Computed values

Q: What does DFT-r2SCAN give for the perfect screw dislocation in AlAs (F-43m) (Burgers vector 1/2⟨110⟩, line along ⟨110⟩, core structure: glide set, reconstructed with a double period, dipole array with cores 20 Å apart) (remark: not checked against measurements)?
A: The E_core (r_c = b) is 0.474 eV/Å, the E_core + E_el per unit length of dislocation is 0.841 eV/Å, the prelogarithmic energy factor is 0.336 eV/Å and the dislocation formation volume per unit length is 2.2 Å³/Å.